First-principles data

When a C–C defect pair (C_B–C_B) in BN (F-43m) (charge 0) is calculated with r²SCAN (remark: such values missed their lab check), the initial-state N 1s core-level binding energy shift relative to the pristine crystal for an atom 1.3 Å from the defect center is 2.15 eV, the initial-state N 1s core-level shift (CLS) in binding energy vs. pristine bulk, mean over 4 atoms 1.9 Å from the defect centre is 1.37 eV, the initial-state N 1s core-level binding energy shift relative to the pristine crystal for an atom 2.4 Å from the defect center is 0.32 eV and the initial-state N 1s core-level shift (CLS) in binding energy vs. pristine bulk, mean over 2 atoms 3.0 Å from the defect centre is -2.15 eV. When a Hf–Si defect pair (Hf_Al–Si_Al) in AlN (charge 0) is calculated with r²SCAN (remark: such values missed their lab check), the initial-state N 1s core-level binding energy shift relative to pristine bulk for an atom 3.4 Å from the defect center (3rd highest value among 3 inequivalent site types at that distance) is -0.10 eV, the nitrogen 1s initial-state chemical shift in binding energy, referenced to the perfect lattice, for the atom with the 2nd highest value among 3 distinct kinds lying 3.4 Å from the centre of the defect is 0.19 eV, the initial-state N 1s ΔBE referenced to the defect-free host (1 atom, distance to defect center 3.4 Å, algebraic maximum over 3 nonequivalent sites at that distance) is 0.39 eV and the initial-state N 1s core-level binding energy shift relative to the pristine crystal for an atom 4.2 Å from the defect center is -0.14 eV.